Simulation summary

Q: What does PET-MAD-S 1.6 (machine-learned potential) give for rhombohedral perovskite BiAlO3 ((11-20)-plane biaxial strain: -1%)?
A: The volume is 11 Å³ per atom.

Q: What does DFT-PBEsol give for Ti4Co2AgIn4 in P2/m?
A: The volume is 17 Å³ per atom.

Q: What does SCAN+rVV10 give for Sn2PtS3Se3 in P3m1, trigonal?
A: The hole effective mass (harmonic mean over directions) is 1.251 m_e.

Task: estimate the r²SCANh result for Hf4IrRh3As4 in P-43m.
Answer: theoretical direct gap Eg,dir 0.998 eV

Q: What does r²SCAN-L give for Zr4InSiC2 in P-6m2, hexagonal?
A: The density of electronic states g(E) within roughly 0.2 eV on either side of the Fermi level is 0.389 states/eV per atom.

Q: What does DFT-PBEsol give for CsTlRuBr6 in I-4m2, tetragonal?
A: The density of electronic states g(E) within roughly 0.4 eV on either side of the Fermi level is 0.476 states/eV per atom, the electron spin polarization in an energy window around EF is -75.55 % and the largest atomic spin magnetic moment is 1.344 μB.

Task: estimate the DFT (r2SCAN) result for beta-dimagnesium diphosphate in C2/m, monoclinic.
Answer: conduction-band effective mass 0.47 m_e

Task: estimate the r²SCAN+D3(BJ) result for C18H12Cl4 in P-1, triclinic.
Answer: conduction-band effective mass 0.58 m_e

Q: What does PBEsol+DMFT give for LaYMnRh2 in Pmmn?
A: The long-time d-shell moment in the paramagnet (maximum over sites) is 3.847 μB and the max. instantaneous d moment is 3.954 μB.

Task: estimate the HSE12s result for C17H10N5O8Se4 in P-1 (on the lattice of C17H10N5O8S4).
Answer: theoretical direct gap Eg,dir 1.027 eV and hole effective mass (harmonic mean over directions) 1.705 m_e

Q: What does DFT-PBEsol give for Mn3PtPdNi7 in Pmmm, orthorhombic?
A: The magnetization M is 1.2 Bohr magnetons per atom.

Q: What does DFT (r2SCAN) give for HfRu4Zn2Ge in P4/mmm?
A: The theoretical E_gap is 0.0 eV.

Q: What does SCAN give for lithium nitrate (LiNO3) in R-3c, rhombohedral (+1.5% strain along [1-100], no Poisson relaxation)?
A: The conduction-band effective mass is 4.21 m_e.

Task: estimate the hybrid DFT (HSE06) result for SrInAlS4 in P4/nbm, tetragonal.
Answer: theoretical density 3.316 g/cc, avg. NN distance rNN 2.422 Å, a 7.529 Å, c 6.320 Å and average nearest-neighbor distance at the 4-coordinate In site 2.477 Å

Task: estimate the rev-vdW-DF2 result for C10H15N3S8 in P1, triclinic.
Answer: conduction-band effective mass 3.02 m_e

Q: What does DFT (LDA) give for HfTi2SiC4 in P3m1?
A: The conduction-band effective mass is 0.64 m_e.

Q: What does DFT (r2SCAN) give for scheelite lutetium vanadate (uniaxial [110] strain of +1%)?
A: The optical transition energy (median) is 6.844 eV, the E_strain is 0.532 meV/atom and the uniaxial tensile stress (negative in compression) is 1.764 GPa.

Task: estimate the MS-PBEl result for Ti6NiAl in Pm-3, cubic (remark: doubtful: it includes the strain energy of another functional's geometry).
Answer: E_form -0.2 eV/atom

Q: What does DFT (r2SCAN) give for PbReF6 in R-3, rhombohedral?
A: The conduction-band effective mass is 2.25 m_e.

Task: estimate the PET-MAD-S 1.6 (machine-learned potential) result for BeHg2SSe2 in Cmc2_1, orthorhombic.
Answer: arithmetic mean of the Voigt and Reuss shear moduli 24.22 GPa, Hill-averaged Young's modulus 64.10 GPa, ν (Hill average) 0.323, longitudinal sound velocity vl (polycrystalline) 3.613 km/s, vt (polycrystal) 1.847 km/s and Debye temperature ΘD from the average sound velocity 215.4 K

Task: estimate the DFT (r2SCAN) result for InAl4NP4 in R3m, rhombohedral.
Answer: volume 19 Å³ per atom

Task: estimate the DFT-PBEsol result for Pt2Si in I4/mmm (+1.2% biaxial strain in the (100) plane).
Answer: theoretical E_gap 0.0 eV

Q: What does hybrid DFT (HSE06) give for CsHg2TlTe4 in I222?
A: The volume is 43 Å³ per atom.

Q: What does hybrid DFT (HSE06) give for MnCr2SiSe6 in R3 (remark: doubtful: it includes the strain energy of another functional's geometry)?
A: The E_form is -0.7 eV/atom.